First-principles data

Formula  System  Theory  Remark  Result
hydroxylated (-111) surface of monoclinic HfO2 with 2.3 terminal OH/nm² and 2.3 bridging OH/nm²  band of the Mo-Cl stretch of Cl bonded to Mo (mixed with the Hf-O stretch of O bonded to Hf and Mo; one mode per cell) at the reacting site before the step O-H* + O-MoO2Cl* → (O)2MoO2* + HCl (earlier: MoO2Cl2 binds at O-H and loses Cl as HCl), 1.3 nm² surface cell  r2SCAN+rVV10  such values missed their lab check in r2SCAN+rVV10; other bonds also changed, which the equation doesn't show  harmonic wavenumber 409 cm-1; harmonic wavenumber with D in place of H 408 cm-1
OH-terminated α-cristobalite SiO2(101) with 4.9 single Si-OH groups per nm²  band of the O-H stretch of weakly hydrogen-bonded OH bonded to Si (the lower in wavenumber of 2 such; one mode per cell) at the reacting site before the step O-HfCl3* + glycol → O-HfCl2(OCH2CH2OH)* + HCl (earlier: HfCl4 binds at O-H and loses Cl as HCl), 1.6 nm² surface cell  rev-vdW-DF2  such values missed their lab check in r2SCAN+rVV10  harmonic wavenumber 3555 cm-1
Si(100)-(2×1), with one H on each dimer atom  band of the Si-H stretch of SiH bonded to three Si (the lower in wavenumber of 2 such; one mode per cell) at the reacting site after the step Si-H* + Mo(NtBu)2(NMe2)2 → Si-Mo(NtBu)2(NMe2)* + HNMe2, 1.2 nm² cell  DFT (PBEsol)  the product may have lower forms  harmonic wavenumber 2070 cm-1
β-Si3N4(0001) with 6.0 NH2 and 6.0 NH per nm²  band of the Si-N stretch of NH2 bonded to Si (mixed with the motion of the slab's own bonds; 9 modes per cell), 1.5 nm² cell  r2SCAN+rVV10  such values missed their lab check in r2SCAN+rVV10  harmonic wavenumber (intensity-weighted mean) 827 cm-1; harmonic wavenumber with D in place of H 785 cm-1
a-InGaZnO4 (6.9 OH/nm²)  band of the O-H stretch of hydrogen-bonded OH bonded to two Zn (the higher in wavenumber of 2 such; one mode per cell) at the reacting site after the step O-MoO2Cl* + H2O → O-MoO2(OH)* + HCl (earlier: MoO2Cl2 binds at O-H and loses Cl as HCl), 1.2 nm² surface cell  rev-vdW-DF2  such values missed their lab check in r2SCAN+rVV10; one small patch, and a learned potential made the glass; the product may have lower forms  harmonic wavenumber 3607 cm-1
clean (110) surface of molybdenum  band of the symmetric Mo-Si stretch of SiH bonded to three Mo (one mode per cell) at the reacting site before the step SiH3* → SiH2* + H* (earlier: SiH4 dissociates at its bond to H), 1.1 nm² surface cell  rev-vdW-DF2  such values missed their lab check in r2SCAN+rVV10  harmonic wavenumber 359 cm-1
wurtzite gallium nitride  boron replacing gallium next to the nitrogen self-interstitial, charge +1, Cs symmetry, local vibrational mode: the highest of 8, mainly a stretch of N-N  HSE06 at r2SCAN's lattice  -  harmonic wavenumber 1541 cm-1
clean (111) surface of iridium  band of the symmetric C-H stretch of CH3 bonded to N (5 modes per cell) at the reacting site after the step Hf(NMe2)4 → Hf(NMe2)3* + NMe2*, 1.0 nm² surface cell  DFT (PBEsol)  such values missed their lab check in r2SCAN+rVV10; the product may have lower forms  harmonic wavenumber (intensity-weighted mean) 2837 cm-1
Si0.5Ge0.5(100) dimer row with OH on Si and H on Ge in every dimer, alternating side to side  band of the antisymmetric N-C stretch of CH3 bonded to N (3 modes per cell) at the reacting site after the step O-H* + Hf(NMe2)4 → O-Hf(NMe2)3* + HNMe2, 1.2 nm² surface cell  rev-vdW-DF2  one random arrangement of the alloy; the product may have lower forms  harmonic wavenumber (intensity-weighted mean) 1157 cm-1
diamond-cubic germanium  substitutional silicon next to oxygen at an interstitial site, at the measured lattice, charge 0, Cs symmetry, local vibrational mode: the 3rd highest of 4, mainly a stretch of Ge-Si  DFT (r2SCAN)  -  harmonic wavenumber 415 cm-1; harmonic wavenumber (64-site cell, one k-point) 416 cm-1; harmonic wavenumber (³⁰Si in place of ²⁸Si at the defect's Si) 404 cm-1
sapphire (alumina)  nitrogen replacing oxygen next to an aluminum vacancy, charge -3, C1 symmetry, local vibrational mode: the only one  RPBE at r2SCAN's lattice  its lab check passed, but had no case like this; may lie within the host's longitudinal optical band  harmonic wavenumber 927 cm-1